{"compound": "CH2C(O)CC(CH)O(ads) on Mo(110)", "method": "r2SCAN+rVV10//rev-vdW-DF2", "remark": "the same calculation in rev-vdW-DF2 missed its lab check", "formation energy relative to CH4(g), H2O(g) and H2(g) [eV]": 4.59}
{"compound": "CH3CH(CH3)NCHCHNC(CH3)CH3 adsorbed on the Ni/Si termination of NiSi(111)", "method": "r2SCAN+rVV10//rev-vdW-DF2", "remark": "the same calculation in rev-vdW-DF2 missed its lab check; the surface itself rearranges", "formation energy relative to CH4(g), NH3(g) and H2(g) [eV]": 6.27}
{"compound": "B2/IrSi(011), Si-terminated, axes b < a < c", "method": "r2SCAN+rVV10//rev-vdW-DF2", "remark": "the same calculation in rev-vdW-DF2 missed its lab check", "E_f (vs. BH3(g), H2(g)) [eV]": -1.23}
{"compound": "Co(CO)(NO) adsorbed on Co/Si-terminated CoSi(100)", "method": "rev-vdW-DF2", "remark": "this method missed its lab check", "formation energy relative to Co(s), CH4(g), H2O(g), NH3(g) and H2(g) [eV]": 2.80}